Computed values

θ-TaN(0001), with a full layer of NH in the places of the next N, Ta atom (in Cl3H2NTa; bonded to N and 3 Cl, and to N of the surface) of the adsorbed product of the step N-TaCl4* + NH2 → N-TaCl3(NH2)* + Cl (earlier: TaCl5 binds at N-H and loses Cl as HCl), areal coverage of 1.12 per square nanometer; r2SCAN+rVV10 (remark: an idealized termination; the product may have lower forms); Ta–N bond length: 2.01 Å; shortest Ta–Cl bond length: 2.38 Å; largest bonded Ta–Cl distance: 2.40 Å; tantalum–nitrogen bond distance to the surface: 1.89 Å; height above the topmost non-hydrogen atom of the adsorbate-free surface: 2.1 Å